Calculated properties

According to r2SCAN+D4, C18H4Cl4As4S4 in P-1 (+3% uniaxial strain along [001]) (remark: doubtful) has a direction-averaged hole mass m_h (harmonic mean) of 2.482 m₀. At the r2SCAN meta-GGA level, F12 Mn1 Sn1 Tl4 in R-3m, No. 166 (biaxial ε_∥ = +1%, (0001) plane) shows a direction-averaged hole mass m_h (harmonic mean) of 2.163 m₀, a highest spin moment of any atom of 2.768 Bohr magnetons, an E_strain of -0.035 meV atom⁻¹ and an average in-plane stress (σ_xx + σ_yy)/2 (tensile > 0) of 0.277 GPa.